Simulation summary

crystal & space group & system & method & remark & result \\
\hline
trigonal ScCu2InO4 & P-3m1 & - & GGA-PBE & - & E_form -1.73 eV atom⁻¹ \\
2H-LaBr2 & P63/mmc & sheet, 4 layers & r2SCAN+D3(BJ) & - & vacuum work function 4.11 eV \\
monoclinic NbMo3S3Se2Te3 & Pm & - & PBE+D3(BJ) & - & mean atomic volume 20.8 Å³ per atom \\
tetragonal YInN2 (100) surface & P4/nmm & 8.6 Å thick layer & GGA-PBE & - & vacuum work function 3.80 eV \\
SnGeNBr & - & sheet & SCAN & doubtful: it includes the strain energy of another functional's geometry & E_form -0.10 eV atom⁻¹ \\
rock-salt NaF & Fm-3m & (001) surface, 11.3 Å film & GGA-PBE & - & ionization energy 6.79 eV \\
cubic In3W & Fm-3m & - & GGA-PBE & - & average DOS within approximately ±0.4 eV of the Fermi level 1.117 states/eV per atom; max. Γ phonon freq. (computed cell) 120.2 cm⁻¹; direction-averaged ωp 5.063 eV; orientationally averaged ρλ figure of merit 10.94 10⁻¹⁶ Ω m² \\
trigonal MgGeN2 & P3m1 & neutral point defect O_i, biaxial ε∥ = +2%, (0001) plane in the ordered lattice's basis, cell size 36 atoms, μi at pure-element values & GGA-PBE & doubtful: it includes the strain energy of another functional's geometry & formation energy 0.02 eV \\
CdO & - & slab cut parallel to the (001) plane, thickness t ≈ 12 Å & DFT-LDA & doubtful & average DOS within approximately ±0.2 eV of the Fermi level 0.059 states/eV per atom \\
monoclinic HfPtS4 & P2/m & - & optB88-vdW & doubtful: the cell's symmetry or starting geometry may have kept it from a lower structure & calculated lowest direct band-gap energy E_dir 0.878 eV \\
Al6As2PSb3 & P31m & - & GGA-PBE & - & E_form -0.31 eV atom⁻¹ \\
monoclinic GeSiO4 (010) surface & P2_1/c & 8.7 Å thick layer & PBE0+D3(BJ) & - & calculated lowest direct band-gap energy E_dir 5.423 eV \\